DFT results

We ran rev-vdW-DF2 on the reaction MoBr4(g) + 4/3 SiH3CH3(g) → Mo(s) + 4/3 SiBr3CH3(g) + 2 H2(g) (remark: this method missed its lab check, putting depositions too far uphill) and found that its electronic reaction energy ΔE_r is -2.50 eV, its reaction free energy at 200 °C with each gas at 1 bar is -2.83 eV, its reaction free energy at 300 °C with each gas at 1 bar is -2.88 eV and its reaction free energy at 400 °C with each gas at 1 bar is -2.94 eV.